According to r2SCAN+rVV10 with HSE06 band edges, the ZrS2/MoxW1−xSe2 (x = 0.25) vdW heterojunction has a CBO (ZrS2 − Mo0.25W0.75Se2) of -1.34 eV.

At the DFT (r2SCAN) level, a CoSi2 contact on Si (001) shows an energy per unit interface area of 1.25 J/m2.

At the r2SCAN+rVV10 with HSE06 band edges level, rhombohedral NaYS2 (10-14) grown on kesterite Cu2ZnSnS4 (001) shows a VBO (NaYS2 − Cu2ZnSnS4) of -1.06 eV and a CBO (NaYS2 − Cu2ZnSnS4) of 0.788 eV.

According to r2SCAN+rVV10, orthorhombic LaAsTe (001) covered by tetragonal SrHCl (001) has a work of interfacial separation of 0.528 J/m2, a minimum interfacial distance of 2.95 Å and an interface dipole Δ of -0.0269 eV.

According to DFT (r2SCAN), tetragonal NdMg2Si2 in No. 123 has an exothermicity of the reaction with Mg(s) of 0.05 eV per Mg atom and a first-step mass gain due to Mg uptake of 4.9 %.

At the HSE06+SOC level, the ZnO/CdxZn1−xO (x = 0.125) heterojunction on a (0001) Cd0.25Zn0.75O substrate shows a CBO (Cd0.125Zn0.875O − ZnO) of -0.240 eV, a computed bandgap of ZnO of 2.47 eV and a computed bandgap of Cd0.125Zn0.875O of 2.16 eV.

At the r2SCAN+rVV10 level, cubic BAs (110) covered by trigonal Ti2O (01-11) shows a minimum interfacial distance of 2.23 Å and an interface dipole Δ of -1.31 eV.

According to r2SCAN+rVV10, cubic CaF2 (110) covered by cubic KZnF3 (110) has a work of interfacial separation of 0.790 J/m2, a minimum interfacial distance of 2.25 Å and an interface dipole Δ of 1.87 eV.

According to r2SCAN+rVV10 with HSE06 band edges, Pm-3m BaZrO3(110) on P42/nmc HfO2(001), fit 2 has a VBO (BaZrO3 − HfO2) of -0.368 eV and a CBO (BaZrO3 − HfO2) of -1.99 eV.

At the G0W0 from r2SCAN (with r2SCAN's spin-orbit coupling added) level, NaCa2IO6 in P21/c shows a smallest direct bandgap in single-shot GW (G₀W₀) with spin–orbit effects of 5.92 eV and a computed difference between the direct and fundamental band gaps (G0W0+SOC) of 0.13 eV.

According to r2SCAN+rVV10, tetragonal AlGaAs2 (001) [zincblende (100)] covered by orthorhombic Sr3Sn2O7 (100) has a work of interfacial separation of 1.09 J/m2, a minimum interfacial distance of 1.91 Å and an interface dipole Δ of -2.98 eV.

At the r2SCAN+rVV10 with HSE06 band edges level, rhombohedral LaCuO2 (11-20) grown on TiO2 (100) [P4_2/mnm] shows a VBO (LaCuO2 − TiO2) of 2.16 eV and a CBO (LaCuO2 − TiO2) of 2.60 eV.